Simulation summary

(0001) surface of β-Si3N4 terminated by NH2 (6.0 nm⁻²) and NH (6.0 nm⁻²), etch step (*N)2(*NH)Ge(NH2) + HF(g) → (*N)2(*NH)GeF + NH3(g) (HF replacing NH2; Ge in place of the reacting Si atom), supercell cross-section 1.50 nm² by r²SCAN+rVV10 (remark: the saddle covers only a later part of the step; charges from the smooth valence density) => Bader charge of the reacting Ge atom at the transition state 2.26 e, Bader charge of the reacting N atom at the transition state -1.26 e, Bader charge of the reacting F atom at the transition state -0.76 e, Bader charge of the reacting H atom at the transition state 0.42 e